Computed values

At the HSE06 level, rhombohedral BiY6O12 (R-3) (-2.4% [0001] uniaxial strain) shows a V/N of 13.7 A^3/atom.
At the r2SCAN level, tetragonal Zn6CuMn (P4/mmm) ((001)-plane biaxial strain: -2%) shows a density of states within about 0.2 eV of the Fermi energy of 0.292 states/eV per atom, an electron spin polarization in an energy window around E_F of -29.46 %, a maximum site-projected spin moment of 3.682 μB, an elastic strain energy of 0.221 meV/atom and an average in-plane normal stress (+ tensile, − compressive) of 0.411 GPa.
According to LDA, ScGeSbSe4 (R3m) has a density of states within about 0.2 eV of the Fermi energy of 0.091 states/eV per atom, an isotropic shear modulus μ (Hill approximation) of 30.80 GPa, a Hill Young's modulus E_H of 75.91 GPa, an elastic stiffness coefficient c11 of 99.64 GPa, an elastic stiffness coefficient c12 of 29.51 GPa and an elastic stiffness coefficient c13 of 28.65 GPa.
According to WC, HfNb3P2 (I4mm) has a calculated band gap of 0.00 eV.
According to PBEsol+DMFT, cubic Mo2TaZr (Fm-3m) has a highest long-lived on-site d-electron moment in the paramagnetic (PM) phase of 0.161 μB, a maximum instantaneous local moment of a d shell of 1.765 μB and a quasiparticle mass enhancement factor m*/m_b of 1.095.
At the mBEEF level, PdCuZnAl (F-43m) shows a V/N of 13.4 A^3/atom.
According to PET-MAD-S 1.6 (machine-learned potential), tetragonal CuCa2N2 (I4/mmm) has a formation energy per atom of -0.68 eV atom⁻¹.
At the PET-OMat-S (machine-learned potential) level, L12 AgPt3 (Pm-3m) (+2% [110] uniaxial strain, lateral dimensions fixed) (remark: without LO-TO splitting) shows a highest-frequency Γ mode without LO–TO splitting of 182 cm-1.
According to PBEsol, cubic MgRa2SeO6 (Fm-3m) has a K_0 of 121 GPa.
According to PBEsol, tetragonal IrTaSr (P4/nmm) (remark: without LO-TO splitting) has a highest-frequency Γ mode without LO–TO splitting of 193 cm-1.
According to optB86b-vdW, tetragonal NiCoLaAs2 (I-4m2) has a calculated band gap of 0.00 eV.
According to rMS-RPBEl, cubic RuMnW2 (Fm-3m) has a formation energy per atom of 0.25 eV atom⁻¹.